First-principles data

crystal  space group  method  remark  formation enthalpy [eV per atom]
PtCuAl4  P4/mmm  DFT-r2SCAN  -  -0.38
NbTiMo2Te8  Pmm2  DFT-PBE  doubtful: it includes the strain energy of another functional's geometry  -0.34
V2Co9Ni12C6  Fm-3m  DFT-PBE  -  0.03
tetragonal MnCoNi6  #123  DFT-PBEsol  -  -0.03